Calculated properties

r2SCAN+rVV10 run on Sr2NpS4 (Pbam, no. 55) finished: band center ε_5f − E_VBM of occupied Np states = -0.65 eV, band center ε_3p − E_VBM of occupied S states = -1.97 eV
r2SCAN+rVV10 run on YScC (P3m1, no. 156) finished: 4d-projected local density of states at the Fermi level per eV per yttrium atom = 0.56, 3d-projected local density of states at the Fermi level per eV per scandium atom = 0.57, 2p-projected local density of states at the Fermi level per eV per carbon atom = 0.095
r2SCAN run on Y2MgHf (P4/mmm, no. 123) finished: principal EFG component Vzz at the Y site = -3.40 ×10²¹ V/m², EFG asymmetry parameter η at the Y site = 0.00, principal EFG component Vzz at the Mg site = -0.33 ×10²¹ V/m², EFG asymmetry parameter η at the Mg site = 0.00, abs(CQ) for Mg = 1.59 MHz, highest Mg NQR frequency = 0.476 MHz
HSE06 run on Mg2MnTcN4 (P2, no. 3) finished: calculated minimum vertical gap between the valence and conduction bands = 1.47 eV
r2SCAN + SOC run on MgCoSn4 (P4/mmm, no. 123) finished: Co orbital moment for magnetization along the c axis = 0.070 Bohr magnetons, orbital magnetic moment of cobalt with spins along the a axis = 0.077 Bohr magnetons
r2SCAN run on TaON (I41md) finished: rms thermal displacement of Ta atoms parallel to c at 298 K = 0.061 Å, rms displacement of Ta perpendicular to c at 298 K = 0.056 Å, rms thermal displacement of O atoms parallel to c at 298 K = 0.092 Å, rms displacement of O perpendicular to c at 298 K = 0.082 Å, rms thermal displacement of N atoms parallel to c at 298 K = 0.065 Å, rms displacement of N perpendicular to c at 298 K = 0.080 Å
GW (G0W0 from r2SCAN) run on ZnNiPt2O6 (Cmmm, no. 65) finished: calculated minimum vertical gap between the valence and conduction bands = 1.52 eV, quasiparticle renormalization factor Z at the VBM = 0.64, QP renormalization factor Z_CBM = 0.71, calculated Eg (with SOC) = 1.51 eV, calculated SOC-corrected minimum direct gap = 1.51 eV
GW (G0W0 from r2SCAN) run on Cu2O (Pn-3m) finished: calculated Eg = 1.75 eV [experimental value: band gap 2.2 eV (cuprite)]
HSE06 run on ScZrF6 (Fm-3m, no. 225) finished: calculated Eg = 0.70 eV
HSE06 run on TeO2 (C2/c, no. 15), point defect Cr(Te) finished: charge-state transition level (+/0) referenced to the VBM = 0.27 eV, donor ionization energy (+/0) = 3.50 eV, acceptor ionization energy (0/−) = 1.29 eV, charge-state transition level (0/−) under the CBM = 2.48 eV
r2SCAN run on NbVNi14 (P4/mmm, no. 123) finished: principal EFG component Vzz at the Nb site = 0.52 ×10²¹ V/m², EFG asymmetry parameter η at the Nb site = 0.31, abs(CQ) for Nb = 4.00 MHz, highest Nb NQR frequency = 0.661 MHz, principal EFG component Vzz at the V site = -0.16 ×10²¹ V/m², EFG asymmetry parameter η at the V site = 0.80
r2SCAN+rVV10 run on ordered Mg0.5Cd0.5Te (Amm2, no. 38) finished: 1D u_rms(Mg) at 0 K = 0.064 Å, 1D u_rms(Cd) at 0 K = 0.049 Å, 1D u_rms(Te) at 0 K = 0.045 Å
r2SCAN with HSE06 band edges run on Ba3ZnPtO6 (R-3c), Pt on Zn's site, in the growth that favours it most finished: defect formation energy at mid-gap = 0.18 eV
G0W0 from r2SCAN, plus r2SCAN's shift by spin-orbit coupling run on Cu2ZnSnS4 (I-4), on the r2SCAN structure finished: calculated Eg = 1.17 eV
r2SCAN+rVV10 run on Pd(001) on LiGaO2(100) (β-NaFeO2 structure) (remark: this method failed a lab check: a work of adhesion's change between two substrates) finished: ideal work of separation (W_sep) = 1.11 J/m^2, min(W_sep, 2γ_metal) = 1.11 J/m^2, contact angle (CA) = 118 °
r2SCAN run on Ti4Mn3Pt (Pmmm) finished: energy above hull (E_hull) = 30 meV/atom